First-principles data

HSEsol run on ScCuSrSe3 (space group P2_1/m) finished: calculated minimum direct band gap = 1.24 eV, crystallographic density Dx = 5.26 g/cm³, signed distance to the hull of all other phases (positive above) = 5 meV per atom
hybrid DFT (HSE06) run on AlLi3S3 (space group P1) finished: calculated minimum direct band gap = 5.21 eV